We ran DFT-PBEsol on GaAlAg₂O₄ (R3̄m) and found that its bulk modulus B0 is 163 GPa.
We ran PET-OMAD-S (machine-learned potential) on TaZr₄N₄ (I4/m) and found that its bulk modulus B0 is 221 GPa.
When Al₅AuMoNb (Pmm2) is calculated with DFT-PBEsol, the bulk modulus B0 is 149 GPa.
We ran PET-MAD-S 1.6 (machine-learned potential) on Pb₂SeS₃ (Pma2) and found that its bulk modulus B0 is 50 GPa.
When AsIn₂AlO₆ (R3) is calculated with CHGNet 0.3.0 (machine-learned potential), the bulk modulus B0 is 71 GPa.
We ran MACE-MPA-0 (machine-learned potential) on Eu2CuH6 (P-3m1) and found that its bulk modulus B0 is 63 GPa.
We ran DFT-PBEsol on YAuCu4 (F-43m) and found that its bulk modulus B0 is 137 GPa.
When NaCsGeF₆ (P312) is calculated with DFT-PBEsol, the bulk modulus B0 is 23 GPa.